Zn$_{2}$Cd$_{4}$Se$_{3}$Te$_{3}$ (Cm) was studied in PBE, where its lattice parameter a equals 16.39 Å, its unit-cell edge length b equals 4.413 Å, its lattice constant c equals 10.59 Å and its conventional-cell β equals 105.8 degrees.